Calculated properties

Task: estimate the PBEsol+D3(BJ) result for InGaAlP₃ (space group P3m1, No. 156).
Answer: electron effective mass 0.12 electron masses

Task: estimate the DFT (LDA) result for SnSi₇C₈ (space group Cm, No. 8) (remark: doubtful).
Answer: electron effective mass 0.36 electron masses

Task: estimate the DFT-r2SCAN result for Y₃GeN₃O₂ (space group Fmm2, No. 42) (under biaxial strain of +1.5% in the (001) plane, other dimensions fixed).
Answer: electron effective mass 0.72 electron masses

Task: estimate the DFT (LDA) result for Ga₂B₂N₃As (space group Pmm2, No. 25).
Answer: electron effective mass 0.51 electron masses

Task: estimate the DFT-r2SCAN result for an isolated sheet of SnGeBi₄Te₈.
Answer: electron effective mass 0.11 electron masses

Q: What does DFT (LDA) give for InGa₂AlAs₄ (space group Pm, No. 6) (uniaxial strain ε = +2.4% along [010]) (remark: doubtful: the gap is so narrow that the bands may be inverted)?
A: The electron effective mass is 0.02 electron masses.

Q: What does rev-vdW-DF2 give for Hf₅S₆Se₄ (space group Cm, No. 8) (biaxially strained by -2% in the (001) plane) (remark: doubtful)?
A: The electron effective mass is 0.43 electron masses.

Task: estimate the WC result for Ga₅PAs₄ (space group I-4, No. 82).
Answer: electron effective mass 0.04 electron masses

Task: estimate the optB88-vdW result for CsAu (space group Pm-3m) (-1.5% uniaxial strain along [111]).
Answer: electron effective mass 0.22 electron masses

Task: estimate the DFT (LDA) result for Pb₂SSe (space group C2/m, No. 12) (remark: doubtful: the gap is so narrow that the bands may be inverted).
Answer: electron effective mass 0.11 electron masses

Task: estimate the DFT-r2SCAN result for Ge₂ZrHfO₆ (space group P4/mmm, No. 123) (remark: doubtful).
Answer: electron effective mass 0.30 electron masses

Task: estimate the WC result for InAlO₃ (space group R3m, No. 160) (lattice parameters set to GaAlO₃ values).
Answer: electron effective mass 0.36 electron masses